DFT results

Crystal & Symmetry & Case & Method & Remark & Result \\
\hline
h-BN-like bulk Al$_{0.75}$Sc$_{0.25}$N (layers kept flat) with 4.17% cation-site Mg and 4.17% anion-site O substitution & - & fully relaxed, single Al$_{34}$Sc$_{12}$Mg$_{2}$N$_{46}$O$_{2}$ SQS & r2SCAN+rVV10 & - & mean Bader charge of Al 2.51 e; mean Bader charge of Sc 1.88 e; mean Bader charge of Mg 1.71 e; mean Bader charge of N -2.35 e; mean Bader charge of O -1.66 e \\
Ni2Si & Pnma & (100) surface, outer planes as cut: Ni/Ni/Ni/Ni at depths of 0.0/0.6/1.1/1.7 Å, axes: 5.0 × 3.7 × 7.0 Å & optB88-vdW//rev-vdW-DF2 & not checked against measurements & surface energy (at mid-range chemical potentials) 2.65 J/m² \\
interstitial O at the asymmetric 53° grain boundary (12 -10 -2 3)/(-4 -6 10 13) in hcp Ru & - & site ranked 100 of 161 from the most stable by a learned potential, 0.77 solute atoms per nm² & RPBE & not checked against measurements & segregation energy from its most stable site in bulk Ru (negative if bound) -0.71 eV \\
self-trapped holes (a peroxide at charge +2) in amorphous In-Ga-Zn oxide (In:Ga:Zn = 1:4:1) & - & on atoms within a few Å of an O site at the top of the valence band, originally bonded to Ga at 1.82 Å, Zn at 2.00 Å, In at 2.12 Å, Fermi level at the conduction band minimum, against the perfect film & HSE06 & a learned potential made the glass; not checked against measurements, and a related check on crystals missed; one site in one model & formation energy (charge +2) 4.58 eV \\
wurtzite ZnO with Li on 8.33% of the cation sites and B on 8.33% of the cation sites & - & stress-free, one quasi-random Zn40Li4B4O48 cell, single domain & HSE06 & not checked against measurements & elastic constant C11 165 GPa; elastic constant C12 84 GPa; elastic constant C13 79 GPa; elastic constant C33 188 GPa; elastic constant C44 41 GPa \\
gas-phase reaction Ru(guan)2 → Ru(guan) + guan & - & guan: N,N'-diisopropyl-2-dimethylamidoguanidinato & PBE0-D3(BJ) & not checked against measurements; a ground state's spin is unsure & bond dissociation enthalpy at 298 K 440.1 kJ/mol; reaction entropy at 298 K and 1 bar 244 J/(mol K) \\
c-BN & - & Ru$_\text{i}$ defect & G0W0@r2SCAN + r2SCAN relaxation energies & a lower state may be missing; less sure for a partly filled d or f shell; an unsure finite-size correction; a charge may not be stable; the host's gap may be too narrow; not converged with the cell's size; not checked against measurements & transition level above valence band (+2/+1) 3.99 eV \\
surface step BH$_{2}$OC(CH$_{3}$)(CHC(CH$_{3}$)(O))* → BHOC(CH$_{3}$)(CHC(CH$_{3}$)(O))* + H* on the Rh(211) surface & - & - & rev-vdW-DF2 & this method missed its lab check & activation barrier from the adsorbed reactant 0.28 eV; energy of the transition state relative to the gas-phase reactant -2.31 eV \\
gas-phase dissociative electron attachment e⁻ + SiH2(NMe3) → SiH(NMe3) + H⁻ & - & - & r2SCAN-D4//ωB97X-D3(BJ) & not checked against measurements & thermochemical threshold energy at 0 K 2.49 eV \\
t-phase (P42/nmc) Hf$_{0.75}$Zr$_{0.25}$O$_{2}$ with an uncompensated O-vacancy concentration of 3.12% of O sites & - & fully relaxed, single Hf$_{24}$Zr$_{8}$O$_{62}$ SQS & HSE06 & not checked against measurements & shortest edge of the pseudocubic cell 5.055 Å; middle edge of the pseudocubic cell 5.061 Å; longest edge of the pseudocubic cell 5.179 Å \\
the gas-phase reaction GaMe2(OiPr) → GaMe2 + OiPr & - & - & r2SCAN-D4//PBE0-D3(BJ) & not checked against measurements & bond dissociation enthalpy at 298 K 383.1 kJ/mol \\
gas-phase dissociation GeMe3(OtBu) → GeMe2(OtBu) + CH3 & - & - & r2SCAN-D4//ωB97X-D3(BJ) & not checked against measurements & bond dissociation energy at 0 K 3.07 eV \\
Si substituting for Co at the asymmetric 61.9° grain boundary (1 -5 5)/(-7 -1 1) (Σ17) in fluorite CoSi2 & - & lowest-energy candidate structure, antisites per unit area: 1.98 nm⁻² & LAK + Landauer transport & the same calculation in r2SCAN missed its lab check on pure metals' clean boundaries; a lower structure may exist; may not be converged & specific resistance 1.69 fΩ m²; mean electron reflection probability (incident from the (1 -5 5) grain) 57.5 %; mean electron reflection probability (incident from the (-7 -1 1) grain) 56.9 %; Landauer conductance per area 0.3378 ×10¹⁵ S/m² \\
ZB GaAs & - & Pd$_\text{Ga}$ defect, each chemical potential set to the energy per atom of the pure element & HSE06 & a hybrid suits this metal reservoir poorly; not checked against measurements & formation energy with Fermi level at valence band top (charge +1) 1.54 eV; formation energy with Fermi level at valence band top (charge -2) 3.52 eV \\
rearranged form of amorphous SiO2 with F & - & one impact of a neutral 25 eV H atom, incident along the normal, aimed at a point 0.1 Å from the highest Si atom, on a line that passes 0.89 Å from F 0.8 Å above the top and 0.10 Å from Si 0.4 Å below the top, slab at 0 K, depths below the host's highest atom, negative above it & r2SCAN molecular dynamics & one trajectory, not a mean; a learned potential made the glass & distance from the projectile to its nearest atom (at 0.1 fs) 2.85 Å; distance from the projectile to its nearest atom (at 1 fs) 2.26 Å; distance from the projectile to its nearest atom (at 2 fs) 1.70 Å; distance from the projectile to its nearest atom (at 2.9 fs) 1.22 Å; distance from the projectile to its nearest atom (at 3.8 fs) 0.96 Å; distance from the projectile to its nearest atom (at 4.9 fs) 0.89 Å \\
Sn at the Ta-terminated Cu(111)/B1-TaN(111) coincidence interface & - & 1 solute per 0.72 nm², 13:9 surface unit cell match, twist angle 13.9°, TaN strain -2.3% and -2.3% & RPBE & the same calculation in r2SCAN missed its lab check; an idealized interface, with no sites tried inside the TaN; the partner has distorted; the conductor would break within itself first & Rice-Wang change in the work of separation per solute atom (negative if embrittling) (solute on the TaN fracture surface) -1.23 eV \\